Simulation summary

Sc₄Ga₃Si in Pmm2
functional: r2SCAN meta-GGA
principal component of the electric field gradient at the silicon site: -1.58 ×10²¹ V/m²
asymmetry parameter η of the Si EFG tensor: 0.61

Sc₃AgC in R3̄c
functional: r2SCAN meta-GGA
mean atomic volume: 18.2 Å³ per atom

Ni₃IrSb₈ in P2/m
functional: r2SCAN meta-GGA
bulk modulus K: 102 GPa

C₁₀H₄N₂S₂ in P1̄
functional: r2SCAN+rVV10 shifted to the HSE06 gap
long-wavelength refractive index: 2.11
high-frequency relative permittivity: 4.45
RI at 589 nm: 2.37
long-wavelength Δn: 1.074
birefringence value (Δn) at λ = 589 nm: 1.579
energy at which direct absorption first reaches 1 per micrometre: 2.77 eV

As₂TeI in R3̄m
functional: r2SCAN+rVV10
ΔHf: -0.03 eV/atom

C5H6MnN8 in Fdd2
functional: r2SCAN+rVV10
average electron effective mass: 8.70 m0

Au13Ga2 in P-1
functional: r2SCAN meta-GGA
Fermi-level DOS projected onto Au 5d orbitals (per eV per Au atom): 0.090
Fermi-level DOS projected onto Ga 4s orbitals (per eV per Ga atom): 0.12
Fermi-level DOS projected onto Ga 4p orbitals (per eV per Ga atom): 0.46

Ta2Co2RuIrZn2 in P-4m2
functional: r2SCAN meta-GGA
avg. Bader vol. (Ta): 13.0 Å^3
avg. Bader vol. (Co): 12.6 Å^3
avg. Bader vol. (Ru): 17.7 Å^3
avg. Bader vol. (Ir): 20.1 Å^3
avg. Bader vol. (Zn): 11.1 Å^3

Ba₂NBr in R3̄m
functional: r2SCAN+rVV10 shifted to the HSE06 gap
computed absorption onset relative to the band gap: 0.50 eV
energy at which direct absorption first reaches 10 per micrometre: 2.97 eV
direct absorption coefficient at 589 nm: 0.17 per μm
ideal PCE at 0.5 μm absorber thickness (direct transitions only): 12.9 %

Pr₃Ag₄Sn₄ in Immm
functional: r2SCAN meta-GGA
mean Bader charge on praseodymium atoms: 1.48 e
mean Bader charge on silver atoms: -0.47 e
mean Bader charge on tin atoms: -0.65 e

Y₄Ga₃Si in Pmm2
functional: r2SCAN meta-GGA
mean atomic volume: 23.3 Å³ per atom

ScMg₂ZrCu₂Au₂ in P4̄m2
functional: r2SCAN meta-GGA
energy width ΔE of the hyperbolic window: 0.00 eV
absorptive part ε2 of the interband dielectric function averaged from 800 to 2500 nm: 34